DFT results

r2SCAN on r2SCAN+rVV10 geometries gives a surface Ti atom (bonded to 8 Si, and to O of the adsorbate; level with the adsorbate-free surface's top heavy atom) beside intact adsorbed MeOH on clean C54-TiSi2(001) (surface coverage 0.64 nm⁻²) (remark: the thin slab distorts; the surface is metastable, as it has a lower form) a Ti Bader charge (ground state) of 1.33 e and a net Bader charge of the core-ionized titanium atom, core-hole charge included of 0.93 e.
r2SCAN on r2SCAN+rVV10 geometries gives a surface Ti atom (bonded to 3 O, and to 2 O of the adsorbate; 0.8 Å above the adsorbate-free surface's top heavy atom) beside intact adsorbed O2 on O-terminated TiN(111) (1 ML of O on the sites of the next N layer, with H on one third of the O atoms) (surface coverage 1.08 nm⁻²) (remark: an idealized termination; at best metastable, as a reacted form is lower; a bond of the surface opens) a Ti Bader charge (ground state) of 2.17 e and a net Bader charge of the core-ionized titanium atom, core-hole charge included of 1.86 e.